Calculated properties

Q: What does GGA-PBEsol give for the Zr_Al defect in rhombohedral AlBiO₃ (1 in 8)?
A: The calculated maximum gap around the Fermi energy is 2.583 eV and the calculated gap between the highest occupied and lowest unoccupied levels is 0.000 eV.

Task: estimate the DFT-LDA result for the (100) surface of YRh2B2C [I4/mmm] (3.7 Å film).
Answer: electron work function 4.46 eV

Task: estimate the PET-MAD-S 1.6 (machine-learned potential) result for K2NiF4-type AgCs₂F₄ [I4/mmm, No. 139].
Answer: E_form -2.32 eV/atom

Task: estimate the r2SCAN+D3(BJ) result for the O_N defect in BiN₂Sc₄Sn [P6̄m2, No. 187] (1 in 8).
Answer: energy of substitution -1.73 eV

Task: estimate the r²SCAN result for a neutral Ne interstitial in La12AlSn3 [P4/mmm] (32-atom cell, from the pure elements) (remark: doubtful).
Answer: formation energy 2.75 eV

Task: estimate the r²SCAN result for the neutral V_Zn defect in a sheet of BiMgZn (24-atom cell, from the pure elements).
Answer: formation energy -0.33 eV

Task: estimate the r2SCAN+D3(BJ) result for AgIn₅ [Cmmm, No. 65].
Answer: density of states N(E) averaged over approximately EF ± 0.2 eV 0.391 states/eV per atom

Q: What does MS-PBEl give for the Ag_Hf defect in HfSi₂ (hafnium disilicide) [C2/c, No. 15] (1 in 10)?
A: The density of states N(E) averaged over approximately EF ± 0.4 eV is 0.224 states/eV per atom.